Calculated properties

| Compound | Case | Theory | Remark | Result |
|---|---|---|---|---|
| antipolar orthorhombic (Pbca) Hf0.5Zr0.5O2 with Si on 6.25% of the cation sites | clamped to the polar phase's (111) plane at +2% biaxial strain, in its own lowest orientation, one quasi-random Hf15Zr15Si2O64 cell | r2SCAN+rVV10 | - | mean Bader charge on Si atoms 3.27 e; mean Bader charge on Hf atoms 2.73 e; mean Bader charge on Zr atoms 2.69 e; mean Bader charge on O atoms -1.37 e |
| polar orthorhombic (Pca21) ZrO2 with Si on 6.25% of the cation sites | clamped to the polar phase's (001) plane at 0% biaxial strain, in its own lowest orientation, one quasi-random Zr30Si2O64 cell | r2SCAN+rVV10 | - | mean Bader charge on Si atoms 3.30 e; mean Bader charge on Zr atoms 2.69 e; mean Bader charge on O atoms -1.36 e |
| Si-doped antipolar orthorhombic Pbca HfO2 with 6.25% of the cation sites occupied by Si | clamped to the polar phase's (111) plane at -1% biaxial strain, in its own lowest orientation, one quasi-random Hf30Si2O64 cell | r2SCAN+rVV10 | - | mean Bader charge on Si atoms 3.27 e; mean Bader charge on Hf atoms 2.73 e; mean Bader charge on O atoms -1.38 e |
| tetragonal (P42/nmc) HfO2 with Si on 12.5% of the cation sites | stress-free, one quasi-random Hf28Si4O64 cell | r2SCAN+rVV10 | the tetragonal cell is distorted, and is tetragonal only on average | mean Bader charge on Si atoms 3.31 e; mean Bader charge on Hf atoms 2.73 e; mean Bader charge on O atoms -1.40 e |